Simulation summary

When the etch step (*NH)2(*O)SiF + HCl(g) → (*NH)2SiClF + *OH (HCl breaking the Si-O back bond) on amorphous Si2N2O with 1.7 NH2, 3.4 OH and 3.4 NH per nm² (at the Si that starts bonded to F at 1.59, O at 1.64, N at 1.69 and N at 1.71 Å, whose 1.64 Å bond breaks, 1.18 nm² cell) is calculated with HSE06-D3(BJ)//r2SCAN+rVV10 (remark: one patch of a glass that a learned potential made; one site of one small amorphous model; the surface is metastable, as it has a lower form), the calculated electronic band gap of the thin slab prior to the step, with surface states included is 5.19 eV, the slab HOMO energy vs. vacuum before the reaction step is -6.20 eV, the E_LUMO (slab, before reaction, vs. vacuum) is -1.01 eV and the calculated thin-slab band gap including surface states at the transition state is 5.24 eV. When the etch step (*N)SiF3 + HCl(g) + NH3(g) → *NH + NH3(g) + SiClF3(g) (HCl breaking the last Si-N back bond, with NH3 as the proton's relay; once the site has reacted with 2 HF) on β-phase Si₃N₄ (0001) surface functionalized with NH₂ at 6.0 groups/nm² and NH at 6.0 groups/nm² (lateral cell size: 1.50 nm²) is calculated with HSE06-D3(BJ)//r2SCAN+rVV10, the calculated electronic band gap of the thin slab prior to the step, with surface states included is 4.48 eV, the slab HOMO energy vs. vacuum before the reaction step is -5.32 eV, the E_LUMO (slab, before reaction, vs. vacuum) is -0.84 eV, the calculated gap between the highest occupied and lowest unoccupied levels of the thin slab, surface states included, after the step and loss of any gaseous product is 4.16 eV, the highest occupied eigenvalue of the reacted slab, referenced to the vacuum level, with no gas-phase products present is -4.89 eV and the E_LUMO of the reacted slab (E_vac = 0, any gas product removed) is -0.73 eV. We ran HSE06-D3(BJ)//r2SCAN+rVV10 on the etch step (*Si)Ge(OH)3 + H2O(g) + H2O(g) → *SiH + Ge(OH)4(g) + H2O(g) (H2O breaking the last Ge-Si back bond, with a second H2O as the proton's relay; once the site has reacted with 2 H2O) on dimerized Si₀.₅Ge₀.₅(100)-(2×1) with all dimer atoms singly capped by hydrogen (at the Ge atom initially coordinated to three O at 1.78, 1.79 and 1.80 Å and one Si at 2.39 Å, breaking the 2.39 Å bond, 1.22 nm² supercell) (remark: its k-points omit Γ, so the gap may be too wide; one random arrangement of the alloy) and found that its calculated electronic band gap of the thin slab prior to the step, with surface states included is 2.18 eV, its slab HOMO energy vs. vacuum before the reaction step is -5.21 eV and its E_LUMO (slab, before reaction, vs. vacuum) is -3.03 eV. We ran HSE06-D3(BJ)//r2SCAN+rVV10 on the etch step (*Si)(*SiH)2SiH + F2(g) → (*Si)(*SiH)2SiF + HF(g) (F2 replacing H) on Si(110), with one H on each top Si atom (1.25 nm² cell) (remark: its k-points omit Γ, so the gap may be too wide) and found that its calculated electronic band gap of the thin slab prior to the step, with surface states included is 2.51 eV, its slab HOMO energy vs. vacuum before the reaction step is -5.54 eV, its E_LUMO (slab, before reaction, vs. vacuum) is -3.03 eV, its calculated gap between the highest occupied and lowest unoccupied levels of the thin slab, surface states included, after the step and loss of any gaseous product is 2.51 eV, its highest occupied eigenvalue of the reacted slab, referenced to the vacuum level, with no gas-phase products present is -5.69 eV and its E_LUMO of the reacted slab (E_vac = 0, any gas product removed) is -3.18 eV.